Simulation summary

We ran PBEsol ΔSCF on r²SCAN+rVV10 geometries on a C atom (in C6H10; bonded to 3 H and C; one of 2 alike) of reacted 3-hexyne (turned into C7H13 (with CH3 from the slab, on Si)) on low-cristobalite SiO<sub>2</sub> (101) facet carrying trimethylsilyloxy groups at 2.4/nm² and OH at 2.4/nm² (adsorbed at a surface density of 0.61 × 10¹⁴ per cm²) (remark: not checked against measurements; one of several forms of this termination; other products may be lower) and found that its core-level C 1s binding-energy shift (relative to C bonded to 3 H and C in gaseous hexyne) is -1.50 eV.
We ran RPBE ΔSCF on r²SCAN+rVV10 geometries on a C atom (in C3H2CoNO4; bonded to O and Co; one of 3 alike) of reacted Co(CO)3(NO) (turned into C3HCoNO4 (with H from the slab, on H and Ru)) on Ru(0001) with 1 ML of H in fcc sites (adsorbed at a surface density of 0.99 × 10¹⁴ per cm²) (remark: not checked against measurements; other products may be lower) and found that its C 1s CLS with the bare substrate's work function added, vs. gaseous Co(CO)<sub>3</sub>(NO) (C site bonded to O and Co) is -2.43 eV.